DFT results

compound, system, functional, remark, "log10 θeq of the intact molecule at 250 °C, neglecting reactions"
amorphous HfO2 with no terminating surface groups, "tricarbonyl(trimethylenemethane)ruthenium adsorbed on a full inhibitor layer of butanethiol (bound by BuSH → C4H9S* + H*; 0.8 per nm²), cell footprint 1.19 nm², gas pressure set to 10 Pa", transition-state theory on rev-vdW-DF2//r2SCAN+rVV10, not checked against measurements; one patch of a glass that a learned potential made; with estimated vibrations, -4.4